Calculated properties

Formula & Functional & Remark & Result \\
\hline
Langmuir–Hinshelwood step RhCl(PF3)2(a) + Al(a) → Rh(PF3)2(a) + AlCl(a) on the Al/Rh-terminated (110) face of RhAl & rev-vdW-DF2 & - & Rh-Cl bond length in the transition state (breaking bond) 2.57 angstrom; transition-state Cl–Al distance for the bond being formed 3.17 angstrom; imaginary frequency of the transition state (magnitude, rigid slab) 68 cm^-1; net Bader charge of the adsorbate at the transition state -0.35 e; ΔZPE‡ (forward) -0.02 eV \\
bimolecular surface reaction of AlH3 and RhCl3 adsorbates to AlH3Cl and RhCl2 adsorbates on the (111) face of rhodium & rev-vdW-DF2 & the barrier may be far too high, as the path may not begin at the reactant's lowest pose & Rh-Cl bond length in the transition state (breaking bond) 2.85 angstrom; transition-state Al–Cl distance for the bond being formed 3.09 angstrom; imaginary frequency of the transition state (magnitude, rigid slab) 89 cm^-1; net Bader charge of the adsorbate at the transition state -0.10 e; ΔZPE‡ (forward) -0.01 eV \\